First-principles data

compound & symmetry & case & functional & remark & result \\
\hline
mercury zinc telluride (HgZn₂Te₃) & Cm & ordered Imm2 structure & PET-OMat-S (machine-learned potential) & - & atomic volume 32 Å³ per atom \\
rhombohedral double perovskite BiBa₂SbO₆ & - & - & r²SCAN & doubtful: the cell is unstable against strain in DFT & second-order elastic constant C11 122.3 GPa; second-order elastic constant C12 194.3 GPa; second-order elastic constant C13 93.84 GPa; second-order elastic constant C33 195.3 GPa; second-order elastic constant C44 -10.77 GPa \\
intermetallic Co₃GaAl₂In & C2/m & - & SCAN+rVV10 & - & calculated band gap E_g 0.0 eV \\
Ti3NbSe8 & P-6m2 & - & MS-PBEl & doubtful: it includes the strain energy of another functional's geometry & ΔH_f -1.0 eV atom⁻¹ \\
beryllium copper gallium telluride (BeCuGaTe₃) & Cc & - & r²SCAN & - & ΔH_f -0.4 eV atom⁻¹ \\
barium magnesium uranium oxide (Ba₂MgUO₆) & Fm3̄m & under biaxial strain of +2% in the (111) plane & PBEsol+D4 & - & calculated band gap E_g 2.1 eV \\
Sn2BO3Br & P321 & - & r²SCAN & - & ΔH_f -1.7 eV atom⁻¹ \\
RbMgBiCl6 & P312 & at 4.5 GPa & SCAN & - & atomic volume 26 Å³ per atom \\
lead mercury sulfide (PbHgS₂) & P3m1 & - & r²SCAN & - & atomic volume 27 Å³ per atom \\
yttrium copper selenide (YCuSe₂) & C2/m & - & HSE06 & - & atomic volume 24 Å³ per atom \\
calcium lanthanum lead oxide (CaLa₂PbO₆) & R3̄ & - & N12 & - & reciprocal of the direction-averaged inverse hole effective mass 1.371 m0 \\
AgEuTeF & P4/nmm & - & PBEsol+SOC & - & net spin moment 1.7 Bohr magnetons per atom \\